DFT results

Formula & Symmetry & System & Method & K0 [GPa] \\
\hline
AlCoLa2O6 & No. 148 & - & MACE-MPA-0 (machine-learned potential) & 139 \\
SnIn2Ni4Ca & No. 166 & - & HSE06 & 54 \\
AlCoFe2C & No. 123 & - & PET-OMat-S (machine-learned potential) & 209 \\
Al4Ga2P5As & No. 156 & - & GFN1-xTB (tight binding) & 59 \\
ordered MgS0.5Se0.25Te0.25 & No. 115 & - & LDA & 50 \\
W2Nb5 & No. 166 & on the lattice of V5W2 & PET-MAD-S 1.6 (machine-learned potential) & 403 \\
ordered Hg0.5Cd0.5Se0.25Te0.75 & No. 156 & - & PBEsol & 43 \\
InCuAg2 & No. 156 & - & PET-MAD-S 1.6 (machine-learned potential) & 82 \\
BaSrZn6In & P-3m1 & P-3m1 order with 100% unlike pairs & PET-OMat-S (machine-learned potential) & 37 \\
In2Al4As3Bi3 & No. 156 & - & PET-OMAD-S+D3(BJ) (machine-learned potential) & 52 \\
ordered K0.25Rb0.75I & No. 65 & - & SevenNet-0 (machine-learned potential) & 11 \\
Zr2PdAu3Al2 & P3m1 & - & MACE-MPA-0 (machine-learned potential) & 133 \\